DFT results

We ran r²SCAN on TiNbCu4 (Immm) and found that its shear modulus of elasticity is 75.6 GPa, its tensile modulus is 197 GPa, its Poisson's ratio is 0.30, its density ρ is 8.26 g cm⁻³, its hydrostatic bulk modulus is 166 GPa and its universal elastic anisotropy index is 0.46.
When Hf₂InSb₃ (P-4m2, No. 115) is calculated with r²SCAN, the shear modulus of elasticity is 51.2 GPa, the tensile modulus is 130 GPa, the Poisson's ratio is 0.27, the density ρ is 9.83 g cm⁻³, the hydrostatic bulk modulus is 95.1 GPa and the universal elastic anisotropy index is 0.74.